Calculated properties

Pd2HgSn3 (space group R3m)
functional: r2SCAN
energy of formation: -0.30 eV/atom